Computed values

| Compound | Symmetry | Case | Functional | Density of states within about 0.2 eV of the Fermi level [states/eV per atom] |
|---|---|---|---|---|
| Ag5In2Sn2(010) surface | P-1, triclinic | 15.2 Å thick layer | HISS | 0.312 |